According to HSE06 ΔSCF on r2SCAN+rVV10 geometries, a surface Zr atom (bonded to H and 6 O; 1.3 Å below the adsorbate-free surface's top heavy atom) beside the adsorbed product of the step O-Zr(C5H5)(NMe2)2* → O-ZrH(C5H5)(NMe2)* + MeN=CH2 (earlier: ZrCp(NMe2)3 binds at O-H and loses NMe2 as HNMe2) on monoclinic ZrO2(-111) hydroxylated to 4.5 bridged OH groups/nm² (coverage = 0.75/nm2) (remark: its lab check passed, but had no case like this; its calibration, in a metal, may not carry over; the product may have lower forms; less sure for a transition metal in a compound) has a Zr 3d5/2 BE (vs. E_vac of the adsorbate-free surface, one-point calibration to experiment) of 186.16 eV.